| compound | system | functional | remark | one-third of the trace of the ¹⁷O hyperfine tensor [MHz] | smallest-magnitude principal value of the ¹⁷O hyperfine tensor [MHz] | ¹⁷O HFC tensor principal value of intermediate magnitude [MHz] | largest-magnitude ¹⁷O A-tensor principal component [MHz] |
|---|---|---|---|---|---|---|---|
| a-InGaZnO4 obtained at a quenching rate of 3 K ps⁻¹ | O atom (neighbours Zn at 1.97 Å (which has 4 O), In at 2.17 Å (6 O), Zn at 2.22 Å (5 O), In at 2.26 Å (6 O); 2.48 Å from the defect) with the most spin in its sphere at interstitial H (charge 0; as H on metal; nearest metals Zn at 1.7 Å, Zn at 1.8 Å, Ga at 2.9 Å, Zn at 3.4 Å and Zn at 3.5 Å) | r2SCAN meta-GGA | a learned potential made the glass; this form is never the stable one in HSE06 | -35.0 | -1.0 | -1.0 | -104 |